Calculated properties

Formula & Symmetry & Case & measured & Theory & Remark & VBM depth below vacuum [eV] \\
\hline
Cd2 Se3 Te1 Zn2(11-1) surface & #5 & Se-terminated, with CdZn beneath, from the bulk band edges & - & r2SCAN+rVV10 & - & 5.8 \\
Cu2 Mn3 O8(100) surface & #12 & Cu-terminated, with 2 O beneath, from the bulk band edges & - & DFT-HSE06 & - & 7.3 \\
Ge4Sb2Te7 & R-3m & (0001) surface, ending in Te over Sb, from the bulk band edges & - & DFT-HSE06 & - & 4.5 \\
O3 Si1 V1(110) surface & #15 & O-terminated, with V beneath, from the bulk band edges & - & r2SCAN+U & - & 4.3 \\
Cu1 Mg2 O3(201) surface & #12 & O-terminated, with CuMg$_{2}$O beneath, from the bulk band edges & - & DFT-r2SCAN & - & 4.7 \\
BaAs2 & Pc & (001) surface, ending in As over As and BaAs, from the bulk band edges & - & DFT-HSE06 & - & 3.9 \\
H7 Mg3 Re1(21-30) surface & #194 & terminated by half a layer of H, with 2 H (out of Mg$_{2}$H$_{3}$), Mg$_{2}$H (out of Mg$_{2}$H$_{3}$), half a layer of H and Mg$_{2}$Re$_{2}$ beneath, from the bulk band edges & - & DFT-r2SCAN & - & 4.9 \\
Cr1 N3 Sr2(001) surface & #2 & N-terminated, with Sr beneath, from the bulk band edges & - & DFT-r2SCAN & - & 3.3 \\
Ga4 Mg1 Mn1 Se8(102) surface & #81 & MnGa$_{2}$Se$_{3}$-terminated, with Se beneath, from the bulk band edges & - & DFT-HSE06 & - & 6.7 \\
ReOF4 & C2/c & (20-1) surface, ending in F over OF, from the bulk band edges & - & r2SCAN+rVV10 & - & 7.2 \\
α'-strontium orthosilicate(100) surface & - & Sr-terminated, with O, 2 O, Si and Sr$_{2}$O$_{2}$ beneath, from the bulk band edges & - & DFT-r2SCAN & - & 5.6 \\
Ba1 F4 O1 Ti1(001) surface & #57 & terminated by half a layer of OF$_{2}$, with BaTiF$_{2}$ beneath, from the bulk band edges & - & DFT-HSE06 & - & 9.2 \\
Bi1 La1 O4(010) surface & #15 & terminated by 2 O, with La beneath, from the bulk band edges & - & DFT-HSE06 & - & 8.2 \\
luzonite-type InGa$_{3}$P$_{4}$(210) surface & - & P-terminated, with 2 Ga beneath, from the bulk band edges & - & DFT-r2SCAN & - & 5.2 \\
cordierite (Mg$_{2}$Al$_{4}$Si$_{5}$O$_{18}$) & - & (111)-oriented surface, terminated by half a layer of O, with MgO beneath, from the bulk band edges & - & DFT-HSE06 & - & 8.9 \\
alpha-Sr3(PO4)2 & R-3m & (10-11) surface, ending in half a plane of Sr over Sr and O, from the bulk band edges & - & DFT-r2SCAN & - & 4.8 \\
Al1 Ge1 P1 Sr2(100) surface & #11 & SrP-terminated, with Sr beneath, from the bulk band edges & - & r2SCAN+rVV10 & - & 3.1 \\
sillimanite (Al2SiO5) & Pnma & (001) surface, ending in AlSiO2 over 2 O, from the bulk band edges & - & DFT-r2SCAN & - & 8.8 \\
La2 Mg1 O4(101) surface & #139 & terminated by half a layer of MgO, with O beneath, from the bulk band edges & - & DFT-HSE06 & - & 5.7 \\
α-potassium erbium tungstate(021) surface & - & terminated by O (out of 3 O), with O, K, 2 O (out of 3 O) and W$_{2}$O beneath, from the bulk band edges & - & DFT-HSE06 & 4f levels left out & 8.4 \\
AgCu3O2 & R-3m & (0001) surface, ending in O over AgCu3, from the bulk band edges & - & DFT-HSE06 & - & 5.7 \\
SnS & Cmcm & (001) surface, ending in SnS over SnS, from the bulk band edges & SnS (Pnma): ionisation energy = 4.71 eV (single crystal, 300 K, XPS) & DFT-HSE06 & - & 5.2 \\
double perovskite strontium nickel tungstate(100) surface & #87 & O-terminated, with O beneath, from the bulk band edges & - & r2SCAN+U & - & 6.5 \\
C$_{2}$H$_{6}$K$_{3}$O$_{8}$P(010) surface & #2 & terminated by half a layer of K, with H beneath, from the bulk band edges & - & DFT-HSE06 & - & 5.6 \\
Ba3 S4 Sr1(111) surface & #123 & BaS-terminated, with SrS beneath, from the bulk band edges & - & r2SCAN+rVV10 & - & 4.6 \\
Cr1 Cu1 Mn1 O4(011) surface & #74 & Mn-terminated, with Cu beneath, from the bulk band edges & - & DFT-HSE06 & - & 2.6 \\
Mo1 O6 Ta2(110) surface & #12 & O-terminated, with O and Ta beneath, from the bulk band edges & - & DFT-r2SCAN & - & 4.1 \\
Mg1 O4 Pt1 Zn1(110) surface & #74 & terminated by half a layer of Zn, with 2 O beneath, from the bulk band edges & - & DFT-r2SCAN & - & 5.5 \\
Cu2 Mg2 Sb4 Sr3(0001) surface & #164 & Mg-terminated, with Sb beneath, from the bulk band edges & - & DFT-HSE06 & - & 3.2 \\
As3 In4 P1(001) surface & #25 & terminated by half a layer of In, with 2 As beneath, from the bulk band edges & - & r2SCAN+rVV10 & - & 4.8 \\
Mg1 Ni2 O3(103) surface & #71 & Mg1 Ni2 O3-terminated, with Mg1 Ni2 O3 beneath, from the bulk band edges & - & DFT-HSE06 & - & 5.7 \\
Cs4 O3 Pb1(001) surface & #4 & O-terminated, with Cs beneath, from the bulk band edges & - & DFT-HSE06 & - & 2.8 \\